## CaAuSn2 in Cmcm, 197Au Mössbauer spectrum
r2SCAN results
ΔE_Q(Au): 0.85 mm/s
electric field gradient V_zz at Au: 6.93 ×10²¹ V/m²
EFG asymmetry parameter η at the Au site: 0.99

## Ag14AuAs in Amm2, 197Au Mössbauer spectrum
r2SCAN results
ΔE_Q(Au): -0.65 mm/s
electric field gradient V_zz at Au: -6.02 ×10²¹ V/m²
EFG asymmetry parameter η at the Au site: 0.33